- isolated Al adatom at the B-type step (triangular microfacet) on Mg(0001): transition-state theory on r²SCAN+rVV10 (remark: this method missed its lab check on barriers; the adatom is metastable, as it's lower once it enters or rearranges the surface) rate per path of descending the step by a hop (25 °C) 510000 s⁻¹, rate per path of descending the step by a hop (100 °C) 1e+07 s⁻¹, rate per path of descending the step by a hop (250 °C) 3.2e+08 s⁻¹, rate per path of descending the step by a hop (400 °C) 2.2e+09 s⁻¹
- one Zr adatom at the A step of Cu(111), the step with a square microfacet: transition-state theory on r²SCAN+rVV10 (remark: this method missed its lab check on barriers; the adatom is metastable, as it's lower once it enters or rearranges the surface) rate per path of descending the step by a hop (25 °C) 6.1e-07 s⁻¹, rate per path of descending the step by a hop (100 °C) 0.0031 s⁻¹, rate per path of descending the step by a hop (250 °C) 51 s⁻¹, rate per path of descending the step by a hop (400 °C) 11000 s⁻¹
- one Mg adatom at the A step of Re(0001), the step with a square microfacet: transition-state theory on RPBE with r²SCAN+rVV10's prefactor (remark: the same calculation in r2SCAN+rVV10 missed its lab check on barriers) rate per path of descending the step by a hop (25 °C) 840000 s⁻¹, rate per path of descending the step by a hop (100 °C) 1.8e+07 s⁻¹, rate per path of descending the step by a hop (250 °C) 5.6e+08 s⁻¹, rate per path of descending the step by a hop (400 °C) 3.9e+09 s⁻¹
- a single Cu adatom at a close-packed step of Pt(100): transition-state theory on PBEsol with r²SCAN+rVV10's prefactor (remark: the same calculation in r2SCAN+rVV10 missed its lab check on barriers) rate per path of descending the step by a hop (25 °C) 0.0014 s⁻¹, rate per path of descending the step by a hop (100 °C) 1.7 s⁻¹, rate per path of descending the step by a hop (250 °C) 6100 s⁻¹, rate per path of descending the step by a hop (400 °C) 560000 s⁻¹
- isolated Zr adatom at the B-type step (triangular microfacet) on Ru(0001): transition-state theory on RPBE with PBEsol's prefactor (remark: the same calculation in r2SCAN+rVV10 missed its lab check on barriers) rate per path of descending the step by a hop (25 °C) 0.0047 s⁻¹, rate per path of descending the step by a hop (100 °C) 4.2 s⁻¹, rate per path of descending the step by a hop (250 °C) 9800 s⁻¹, rate per path of descending the step by a hop (400 °C) 720000 s⁻¹
- isolated In adatom at the B-type step (triangular microfacet) on Hf(0001): transition-state theory on r²SCAN+rVV10 with PBEsol's prefactor (remark: this method missed its lab check on barriers; the slab's magnetism may be an artefact) rate per path of descending the step by a hop (25 °C) 0.039 s⁻¹, rate per path of descending the step by a hop (100 °C) 21 s⁻¹, rate per path of descending the step by a hop (250 °C) 28000 s⁻¹, rate per path of descending the step by a hop (400 °C) 1.5e+06 s⁻¹
- a single Mn adatom at a B step (with a triangular microfacet) of Pd(111): transition-state theory on RPBE with PBEsol's prefactor (remark: the same calculation in r2SCAN+rVV10 missed its lab check on barriers; the slab's magnetism may be an artefact) rate per path of descending the step by a hop (25 °C) 400 s⁻¹, rate per path of descending the step by a hop (100 °C) 38000 s⁻¹, rate per path of descending the step by a hop (250 °C) 6.6e+06 s⁻¹, rate per path of descending the step by a hop (400 °C) 1.2e+08 s⁻¹